[DFT-LDA] hexagonal Al2CGa (P63/mmc, #194), (10-10) facet, t_film = 13.2 Å: work function Φ = 4.12 eV
[DFT (PBEsol)] tetragonal Mo2RuTi2 (I4/mmm, #139), (110) facet, t_film = 8.7 Å: work function Φ = 4.50 eV
[r²SCAN-L] hexagonal CuPSr (P-6m2, #187), (11-20) facet, t_film = 18.2 Å: work function Φ = 2.91 eV
[DFT-LDA] tetragonal Ge2NbSc2Ti (P-4m2, #115), (001) facet, t_film = 14.6 Å: work function Φ = 3.15 eV
[DFT (r2SCAN)] FePt8, (100)-cut slab, ≈8-Å-thick layer, film plane {110} in the underlying cubic frame, outermost Pt exchanged for Pd: work function Φ = 4.55 eV
[MS0] Si2V2W, (100)-cut slab, film thickness ~10 Å, plane indexed on the ordered lattice: work function Φ = 4.65 eV
[hybrid DFT (HSE06)] orthorhombic TaTiW2 (Imm2, #44), (010) facet, t_film = 9.0 Å: work function Φ = 4.89 eV
[HISS] rhombohedral Ca2CuMg2 (R-3m, #166), (11-20) facet, t_film = 10.4 Å: work function Φ = 3.32 eV
[HISS] YRuSi (P4/nmm), (100) surface, 18.7 Å film: work function Φ = 3.69 eV
[DFT (r2SCAN)] Co5Ga4Al (P4/mmm), (101) surface, 5.6 Å film (remark: doubtful): work function Φ = 4.24 eV
[DFT (r2SCAN)] tetragonal Ir4Nb5Pd (P4/mmm, #123), (110) facet, t_film = 6.0 Å: work function Φ = 4.28 eV
[DFT (PBEsol)] hexagonal IrScY (P-62m, #189), (10-10) facet, t_film = 12.2 Å: work function Φ = 2.99 eV